DFT results

At the DFT-HSE06 level, ScInAl₂N₄ (P2/m) (P = 6 GPa) shows a calculated band gap E_g of 3.07 eV.